DFT results

monoclinic Bi6S2Se3Te4 (Cm) by PBE+D3 => E_f -0.30 eV per atom
monoclinic CdSn2GeO4 (Cm) by rev-vdW-DF2 => E_f -1.20 eV per atom
monoclinic strontium ruthenium niobium oxide (Sr2RuNbO6) (C2/m) by DFT-PBEsol => E_f -2.56 eV per atom
orthorhombic lutetium tantalum oxide (LuTaO4) (Pnc2) by DFT-PBEsol => B_0 133 GPa
tetragonal ordered InP0.25Sb0.75 (P-4m2), at the lattice parameters of In4AsSb3 by WC => calculated bandgap 0.00 eV
monoclinic indium gallium aluminum antimonide (InGa3Al2Sb6) (Cm) by MACE-MPA-0 (machine-learned potential) => E_f -0.15 eV per atom
monoclinic ordered Ga0.5Al0.5As (Cm), P3m1 atomic arrangement by PET-MAD-S 1.6 (machine-learned potential) => energy relative to the ordered Pmn21 structure -0.771 meV per atom
InGa2BN4 (Cm) by DFT-PBEsol => ρ 6.189 g/cc, average distance from each atom to its closest neighbor 1.779 Å, a-axis lattice constant 11.29 Å, lattice constant b 3.111 Å, cell length c 5.478 Å, conventional unit-cell parameter β 116.4 °
MnIr3O4F6 (Fm-3m) by PBE+U => E_f -1.25 eV per atom
rhombohedral AsSbSTe2 (R3m), under 1 GPa pressure by GW (G₀W₀@PBE) (remark: doubtful: the step to a band edge, which was taken from another method's bands, may not hold here) => calculated E_g^dir 0.329 eV
monoclinic ordered Ge0.25Si0.75C (Cm), (001) in-plane biaxial strain of +1% by PET-MAD-S 1.6 (machine-learned potential) => volume 11.3 A^3/atom
chromium aluminum bromide (CrAlBr6), atomically thin sheet by DFT-PBEsol => electron affinity 4.61 eV